First-principles data

Formula  Symmetry  Case  Theory  Remark  Result  expt.
alpha-PbO2-type titanium dioxide  -  (110)-oriented surface, t_film = 7.0 Å  HSE06  -  theoretical E_g^dir 4.668 eV  bulk TiO2 (anatase, I41/amd): smallest direct gap = 3.5 eV
MgZn2WN4  I-42m, #121  (100)-oriented surface, t_film = 7.0 Å  PBEsol  -  ionization energy 5.82 eV  -
YIr2P2  P4/nmm  -  r²SCAN  -  electronic DOS in a window of about ±0.2 eV centered on the Fermi energy 0.345 states/eV per atom  -
Y3Sc2InN6  Cm, #8  La replacing Y (site 2 of 3), 1 out of 6  PBEsol  -  ΔE_sub 1.63 eV  -
Rb4CdZnSn2  C2/m, #12  In replacing Zn, 1 out of 4  PBEsol  -  ΔE_sub -0.05 eV  -
YIrAsO  P4/nmm, #129  -  AM05  -  electronic DOS in a window of about ±0.4 eV centered on the Fermi energy 0.313 states/eV per atom  -
Sr2IrGa2  C2/m, #12  (010)-oriented surface, t_film = 6.5 Å  PBEsol  -  electronic DOS in a window of about ±0.2 eV centered on the Fermi energy 0.580 states/eV per atom  -
Mg2Eu  -  (10-10) film, about 11 Å thick, with Y for the outermost Eu  PBEsol  -  magnetic moment per atom 1.23 μ_B/atom  -
NbIr3  P6_3/mmc, #194  (0001)-oriented surface, t_film = 8.9 Å  TM  -  E_vac − E_F 5.35 eV  -
AgSnSb  P3m1, #156  -  LDA  -  volume 24.0 Å^3/atom  -
Sr2AgGa  P4/mmm, #123  neutral vacant Ga site, calculated in a cell of 32 atoms  r²SCAN  -  mean outward relaxation of the nearest neighbours around the defect 0.029 Å; maximum atomic displacement in the host lattice 0.037 Å  -
Sr2SnF8  C2/m, #12  Sb replacing Sn, 1 out of 4  HSE06  -  theoretical largest gap near E_F 3.479 eV; theoretical HOMO-LUMO gap 1.667 eV; net spin magnetization integrated over the cell 1 μB; maximum atom-resolved spin moment 0.231 μB  -
orthorhombic potassium niobate  -  Cs replacing K, 1 out of 6  LDA  doubtful: it includes the strain energy of another functional's geometry  ΔE_sub 1.25 eV  -
In5AlAs2P4  P1  -  HSE06  -  volume 25.6 Å^3/atom  -
Hf4AlC3  P6_3/mmc, #194  -  SCAN  -  electronic DOS in a window of about ±0.4 eV centered on the Fermi energy 0.200 states/eV per atom  -
Au8Al  I4/mmm  (101) surface, 7.2 Å film  HSEsol  -  E_vac − E_F 4.99 eV  -